Computed values

Within r²SCAN ΔSCF, a Zn atom (neighbours O at 1.95, 1.99, 2.03 and 2.05 Å; nearest metal Zn at 2.94 Å; 2.12 Å from the defect) at an O vacancy (charge +2; the missing O was bonded to 1 In and 4 Zn; nearest metals Zn at 2.0 Å, Zn at 2.1 Å, Zn at 2.3 Å, In at 2.4 Å and Zn at 3.0 Å) in amorphous InZnO_x (In/Zn = 1/3) (remark: not checked against measurements; a learned potential made the glass; includes a lasting rearrangement of the glass; without the cell's charged background, about 0.2 eV higher per unit of positive charge) is found to have a core-level Zn 2p binding-energy shift (relative to its element's mean in the defect-free film) of 0.36 eV. Within r²SCAN ΔSCF, a metal with a share of the trapped electrons at an O vacancy holding one H (charge -1; with two electrons trapped on metals) in low-density a-InGaZnO4 (ρ = 5.53 g/cm³) (remark: not checked against measurements; a learned potential made the glass; without the cell's charged background, about 0.2 eV higher per unit of positive charge; some sites may ionize in a larger cell; some sites aren't minima in HSE06; some sites include a lasting rearrangement of the glass; most sites are probably less stable than at charge +1) is found to have a core-level Zn 2p binding-energy shift (relative to its element's mean in the defect-free film, mean over 12 sites where that is Zn) of 0.04 eV, a core-level Zn 2p binding-energy shift (relative to its element's mean in the defect-free film, lowest of 12 sites where that is Zn) of -0.65 eV and a core-level Zn 2p binding-energy shift (relative to its element's mean in the defect-free film, highest of 12 sites where that is Zn) of 0.66 eV. A Zn atom (neighbours O at 1.99, 2.01 and 2.07 Å; H at 1.66 Å; nearest metal Zn at 2.88 Å; 1.66 Å from the defect) at interstitial H (charge -1; as H on metal; nearest metals Zn at 1.7 Å, Zn at 1.7 Å, Zn at 2.6 Å, Zn at 2.7 Å and Zn at 3.0 Å) in amorphous In-Ga-Zn oxide (In:Ga:Zn = 2:1:3) was studied in HSE06 ΔSCF on r²SCAN geometries (remark: not checked against measurements; a learned potential made the glass; usually not the lowest form at this charge; includes a lasting rearrangement of the glass; without the cell's charged background, about 0.2 eV higher per unit of positive charge), where its core-level Zn 2p binding-energy shift (relative to its element's mean in the defect-free film) equals 0.15 eV. A Zn atom (neighbours O at 1.93, 1.95, 1.97 and 2.06 Å; nearest metal Zn at 2.98 Å; 2.24 Å from the defect) at an O vacancy (charge +2; the missing O was bonded to 1 Ga and 3 Zn; nearest metals Ga at 1.8 Å, Zn at 2.2 Å, Zn at 2.3 Å, Zn at 2.3 Å and Zn at 3.1 Å) in amorphous Ga-Zn oxide (Ga:Zn = 1:2) was studied in r²SCAN ΔSCF (remark: not checked against measurements; a learned potential made the glass; without the cell's charged background, about 0.2 eV higher per unit of positive charge), where its core-level Zn 2p binding-energy shift (relative to its element's mean in the defect-free film) equals 0.51 eV. Within LAK ΔSCF on r²SCAN geometries, a Zn atom (neighbours O at 1.93, 1.94 and 2.02 Å; H at 1.69 Å; nearest metal Zn at 2.70 Å; 1.69 Å from the defect) at an O vacancy holding one H (charge +1; as H on metal; the missing O was bonded to 1 In and 3 Zn; nearest metals Zn at 2.0 Å, Zn at 2.2 Å, In at 2.6 Å, Zn at 2.7 Å and Zn at 3.2 Å) in amorphous In-Zn oxide (In:Zn = 1:5) (remark: not checked against measurements; a learned potential made the glass; without the cell's charged background, about 0.2 eV higher per unit of positive charge) is found to have a core-level Zn 2p binding-energy shift (relative to its element's mean in the defect-free film) of 0.06 eV. A Zn atom (neighbours O at 1.85, 1.86 and 1.89 Å; nearest metal Ga at 2.99 Å; 2.54 Å from the defect) at an O vacancy (charge +2; the missing O was bonded to 2 In, 1 Ga and 1 Zn; nearest metals In at 2.3 Å, In at 2.5 Å, Ga at 2.5 Å, Zn at 2.5 Å and In at 3.3 Å) in amorphous In-Ga-Zn oxide (In:Ga:Zn = 1:2:1) was studied in HSE06 ΔSCF on r²SCAN geometries (remark: not checked against measurements; a learned potential made the glass; without the cell's charged background, about 0.2 eV higher per unit of positive charge), where its core-level Zn 2p binding-energy shift (relative to its element's mean in the defect-free film) equals 0.88 eV.